Computed values

Zn₃TeSe₂ in Cc, No. 9, wavelength: 580, thickness: 500, diameter: 5, bias: 0, gap: G0W0, bands: semilocal by a photodiode's simulation (drift-diffusion, with G0W0's gap and AMSET on r2SCAN's bands) (remark: for evenly absorbed light, since the calculation absorbs none) => photodiode cut-off frequency 20.82 GHz, saturation photocurrent per unit area 5224.4 A/cm²
Bi₃InS₆ in R3m, No. 160 by a photodiode's simulation (drift-diffusion, with HSE06's gap and AMSET on r2SCAN's bands) => photodiode cut-off frequency 10.12 GHz, bandwidth-efficiency product 10.12 GHz, saturation photocurrent per unit area 3236.7 A/cm²
Ge₂MoO₅ in P2₁/c, No. 14 by a photodiode's simulation (drift-diffusion, with HSE06's gap and AMSET on r2SCAN's bands) => photodiode cut-off frequency 0.14 GHz, bandwidth-efficiency product 0.14 GHz, saturation photocurrent per unit area 10.9 A/cm², photodiode quantum efficiency (QE) at 248 nm 100 %
Cu₂CdO₄ in I4₁/a, No. 88 by a photodiode's simulation (drift-diffusion, with HSE06's gap and AMSET on r2SCAN+U's bands) => photodiode cut-off frequency 0.54 GHz, bandwidth-efficiency product 0.33 GHz, saturation photocurrent per unit area 150.9 A/cm², photodiode quantum efficiency (QE) at 670 nm 61 %
PbIn₂S₄ in Pnma, No. 62 by a photodiode's simulation (drift-diffusion, with HSE06's gap and AMSET on r2SCAN's bands) => photodiode cut-off frequency 0.55 GHz, bandwidth-efficiency product 0.55 GHz, saturation photocurrent per unit area 134.2 A/cm², photodiode quantum efficiency (QE) at 355 nm 100 %
Na₃AgO₂ in Ibam, No. 72, wavelength: 248, thickness: 2000, diameter: 50, bias: 3, gap: HSE06, bands: semilocal by a photodiode's simulation (drift-diffusion, with HSE06's gap and AMSET on r2SCAN's bands) => photodiode cut-off frequency 1.80 GHz, photodiode quantum efficiency (QE) at 248 nm 100 %, bandwidth-efficiency product 1.80 GHz, saturation photocurrent per unit area 60.1 A/cm²
RbNaSnTe₅ in I4/mcm, No. 140 by a photodiode's simulation (drift-diffusion, with HSE06's gap and carriers and r2SCAN+rVV10's spectrum) => photodiode cut-off frequency 16.49 GHz, bandwidth-efficiency product 16.49 GHz, saturation photocurrent per unit area 18170.0 A/cm², photodiode quantum efficiency (QE) at 940 nm 100 %
orthorhombic lanthanum gallate by a photodiode's simulation (drift-diffusion, with HSE06's gap and AMSET on r2SCAN's bands) (remark: for evenly absorbed light, since the calculation absorbs none) => photodiode cut-off frequency 2.28 GHz, saturation photocurrent per unit area 1690.8 A/cm²
Sr₇HfN₆ in Pbcn, No. 60 by a photodiode's simulation (drift-diffusion, with HSE06's gap and AMSET on r2SCAN's bands) => photodiode cut-off frequency 3.08 GHz, bandwidth-efficiency product 3.08 GHz, saturation photocurrent per unit area 286.1 A/cm², photodiode quantum efficiency (QE) at 355 nm 100 %
BeSiAsP in I2₁2₁2₁, No. 24, wavelength: 940, thickness: 600, diameter: 5, bias: 1.2, gap: HSE06, bands: hse06 by a photodiode's simulation (drift-diffusion, with HSE06's gap and carriers and r2SCAN's spectrum) (remark: for evenly absorbed light, since the calculation absorbs none) => photodiode cut-off frequency 92.99 GHz, saturation photocurrent per unit area 36383.2 A/cm²
TlTeI₃ in P2₁/c, No. 14, wavelength: 355, thickness: 2000, diameter: 50, bias: 3, gap: HSE06, bands: semilocal by a photodiode's simulation (drift-diffusion, with HSE06's gap and AMSET on r2SCAN's bands) => photodiode cut-off frequency 0.24 GHz, photodiode quantum efficiency (QE) at 355 nm 100 %, bandwidth-efficiency product 0.24 GHz, saturation photocurrent per unit area 20.0 A/cm²
NaInP₂Se₆ in Fdd2, No. 43, wavelength: 213, thickness: 1000, diameter: 30, bias: 2, gap: HSE06, bands: semilocal by a photodiode's simulation (drift-diffusion, with HSE06's gap and AMSET on r2SCAN's bands) => photodiode cut-off frequency 1.79 GHz, photodiode quantum efficiency (QE) at 213 nm 100 %, bandwidth-efficiency product 1.79 GHz, saturation photocurrent per unit area 121.6 A/cm²